Computed values

We ran LDA on BaCd₂C₃N₆ (C2/m) (remark: doubtful: it includes the strain energy of another functional's geometry) and found that its energy relative to the composition-weighted average of CdCN₂ and BaCN₂ in their R-3m forms is 6.946 meV per atom.